{"formula": "orthorhombic platinum silicide(010) slab", "sg": "Pnma", "case": "film thickness 7.3 Å", "xc": "CHGNet 0.3.0 (machine-learned potential)", "surface formation energy [J/m²]": 0.72}
{"formula": "AgCuO4(110) slab", "sg": "Imma", "case": "film thickness 6.1 Å", "xc": "SevenNet-l3i5 (machine-learned potential)", "surface formation energy [J/m²]": 0.33}
{"formula": "HfZrSe4(11-20) slab", "sg": "R-3m", "case": "film thickness 9.9 Å", "xc": "GGA-PBEsol", "surface formation energy [J/m²]": 0.02}
{"formula": "MgCd2S2Se", "sg": "P3m1", "case": "(11-20) surface, 4.2 Å film", "xc": "GGA-PBE", "surface formation energy [J/m²]": 0.31}
{"formula": "WSiGe(010) slab", "sg": "Pmmn", "case": "film thickness 4.0 Å", "xc": "GGA-PBE", "surface formation energy [J/m²]": 1.80}
{"formula": "Cs2BrCl(11-20) slab", "sg": "R-3m", "case": "film thickness 10.0 Å", "xc": "MACE-MPA-0 (machine-learned potential)", "surface formation energy [J/m²]": 0.24}
{"formula": "In2GaPAs2(11-20) slab", "sg": "P3m1", "case": "film thickness 4.2 Å", "xc": "MACE-MPA-0 (machine-learned potential)", "surface formation energy [J/m²]": 0.45}
{"formula": "YSc4N5", "sg": "I4/m", "case": "(110) surface, 5.1 Å film", "xc": "LAK", "remark": "doubtful: it includes the strain energy of another functional's geometry", "surface formation energy [J/m²]": 2.15}